Calculated properties

r2SCAN meta-GGA run on Ru₂Pt [P-3m1, trigonal] finished: colour CIELAB (L*) = 91, colour CIELAB (a*) = 1, colour CIELAB (b*) = 3, colour CIELAB (C*) = 3